First-principles data

Q: What does r2SCAN+rVV10 give for scandium orthovanadate [P2/c]?
A: The hole conductivity effective mass (directional harmonic mean) is 1.421 m_e.